Computed values

compound & space group & system & functional & result \\
\hline
orthorhombic MgBe₂Te₃ & Cmc2₁ & temperature: 900, carriers: electrons, doping: 19 & AMSET, without screening, in r2SCAN with spin-orbit coupling & electron mobility at 900 K (AMSET) 16 cm² V⁻¹ s⁻¹; S (AMSET, n_e = 10¹⁹ cm⁻³, T = 900 K) -537 uV/K; n-type PF_max at 900 K calculated with AMSET 46.3 μW/(cm K²) \\
monoclinic Ga2S3 & Cc & - & AMSET without the carriers' screening of phonons (r2SCAN's bands fitted to HSE06's, with spin-orbit coupling) & electron mobility at 900 K (AMSET) 20 cm² V⁻¹ s⁻¹; n-type PF_max at 900 K calculated with AMSET 3.2 μW/(cm K²); S (AMSET, n_e = 10¹⁹ cm⁻³, T = 900 K) -281 uV/K; peak dimensionless figure of merit for electron carriers at 900 K with an assumed phonon thermal conductivity κ_ph 0.24; μ_e (AMSET, 900 K, second-best axis) 16 cm² V⁻¹ s⁻¹; electron POP scattering rate at 900 K (undoped crystal) 231.7 per ps \\
tetragonal Mg₂HgZn₂Se₅ & I4̄m2 & - & AMSET without the carriers' screening of phonons (r2SCAN's bands fitted to HSE06's, with spin-orbit coupling) & electron mobility at 900 K (AMSET) 38 cm² V⁻¹ s⁻¹; n-type PF_max at 900 K calculated with AMSET 2.7 μW/(cm K²); S (AMSET, n_e = 10¹⁹ cm⁻³, T = 900 K) -215 uV/K; peak dimensionless figure of merit for electron carriers at 900 K with an assumed phonon thermal conductivity κ_ph 0.21; μ_e (AMSET, 900 K, second-best axis) 41 cm² V⁻¹ s⁻¹; electron POP scattering rate at 900 K (undoped crystal) 227.5 per ps \\
monoclinic InGaSnO₅ & P2/m & - & AMSET without the carriers' screening of phonons (r2SCAN's bands fitted to HSE06's, with spin-orbit coupling) & electron mobility at 900 K (AMSET) 18 cm² V⁻¹ s⁻¹; n-type PF_max at 900 K calculated with AMSET 2.4 μW/(cm K²); S (AMSET, n_e = 10¹⁹ cm⁻³, T = 900 K) -257 uV/K; peak dimensionless figure of merit for electron carriers at 900 K with an assumed phonon thermal conductivity κ_ph 0.18; μ_e (AMSET, 900 K, second-best axis) 18 cm² V⁻¹ s⁻¹; electron POP scattering rate at 900 K (undoped crystal) 329.0 per ps \\
monoclinic CdZn₂Se₃ & Cc & - & AMSET without the carriers' screening of phonons (r2SCAN's bands fitted to HSE06's, with spin-orbit coupling) & electron mobility at 900 K (AMSET) 92 cm² V⁻¹ s⁻¹; n-type PF_max at 900 K calculated with AMSET 4.9 μW/(cm K²); S (AMSET, n_e = 10¹⁹ cm⁻³, T = 900 K) -194 uV/K; peak dimensionless figure of merit for electron carriers at 900 K with an assumed phonon thermal conductivity κ_ph 0.34; μ_e (AMSET, 900 K, second-best axis) 91 cm² V⁻¹ s⁻¹; electron POP scattering rate at 900 K (undoped crystal) 119.3 per ps \\
Rb2CrO4 & Pnma & - & AMSET without the carriers' screening of phonons (r2SCAN's bands fitted to HSE06's, with spin-orbit coupling) & electron mobility at 900 K (AMSET) 0.0 cm² V⁻¹ s⁻¹; n-type PF_max at 900 K calculated with AMSET 0.1 μW/(cm K²); S (AMSET, n_e = 10¹⁹ cm⁻³, T = 900 K) -627 uV/K; peak dimensionless figure of merit for electron carriers at 900 K with an assumed phonon thermal conductivity κ_ph 0.01; μ_e (AMSET, 900 K, second-best axis) 0.0 cm² V⁻¹ s⁻¹; electron POP scattering rate at 900 K (undoped crystal) 4535.5 per ps \\